Computed values

formula; space group; case; method; result
monoclinic NiSc2Si2 (20-1); C2/m; outermost layer Sc, subsurface ScSi; r2SCAN; surface energy per unit area 1.28 J m⁻²
Zn0.75Mg1.25PN3; Cmc21; random alloy; r2SCAN; ΔE_f -0.91 eV/atom